Computed values

crystal; space group; method; density of states within about 0.2 eV of the Fermi energy [states/eV per atom]
monoclinic Ir3PtAl4 intermetallic; P2/m; r2SCAN; 0.324
cubic Pd7Sn intermetallic; Fm-3m; HSE06; 0.597